a single Pd adatom at a close-packed step of Cu(100) | RPBE | adatom energy at the step bottom relative to the terrace: -0.345 eV
Ni/Os(0001) (single adatom, B step, triangular microfacet) | r2SCAN+rVV10 | adatom energy at the step bottom relative to the terrace: -0.490 eV
Mg adatom at a close-packed Al(100) step | GGA-PBEsol | adatom energy at the step bottom relative to the terrace: -0.291 eV
Ni/Au(111) (single adatom, B step, triangular microfacet) | r2SCAN+rVV10 (remark: the adatom is metastable, as it's lower once it enters or rearranges the surface) | adatom energy at the step bottom relative to the terrace: -0.711 eV
Bi adatom at a close-packed Ta(110) step | GGA-PBEsol | adatom energy at the step bottom relative to the terrace: -0.714 eV
Cr/Pt(111) (single adatom, B step, triangular microfacet) | r2SCAN+rVV10 (remark: the slab's magnetism may be an artefact) | adatom energy at the step bottom relative to the terrace: -0.729 eV
a single Ru adatom at a B step (with a triangular microfacet) of Mg(0001) | RPBE (remark: the adatom is metastable, as it's lower once it enters or rearranges the surface; functionals disagree on its spin) | adatom energy at the step bottom relative to the terrace: -1.216 eV
Al adatom at a close-packed Ag(100) step | r2SCAN+rVV10 | adatom energy at the step bottom relative to the terrace: -0.328 eV
single In adatom at an A step (with a square microfacet) of Re(0001) | GGA-PBEsol | adatom energy at the step bottom relative to the terrace: -0.799 eV
Cr adatom at a close-packed W(110) step | r2SCAN+rVV10 (remark: functionals disagree on its spin; the slab's magnetism may be an artefact) | adatom energy at the step bottom relative to the terrace: -0.489 eV
Ir/Zr(0001) (single adatom, B step, triangular microfacet) | GGA-PBEsol | adatom energy at the step bottom relative to the terrace: -0.609 eV
Pt/Co(0001) (single adatom, B step, triangular microfacet) | r2SCAN+rVV10 (remark: the adatom is metastable, as it's lower once it enters or rearranges the surface) | adatom energy at the step bottom relative to the terrace: -1.010 eV
Nb adatom at a close-packed Ir(100) step | r2SCAN+rVV10 | adatom energy at the step bottom relative to the terrace: -0.352 eV
single Cr adatom at an A step (with a square microfacet) of Pd(111) | r2SCAN+rVV10 (remark: the slab's magnetism may be an artefact) | adatom energy at the step bottom relative to the terrace: -0.874 eV
single Ta adatom at an A step (with a square microfacet) of Ni(111) | RPBE (remark: the adatom is metastable, as it's lower once it enters or rearranges the surface) | adatom energy at the step bottom relative to the terrace: -1.318 eV
single Mg adatom at an A step (with a square microfacet) of Ru(0001) | RPBE | adatom energy at the step bottom relative to the terrace: -0.743 eV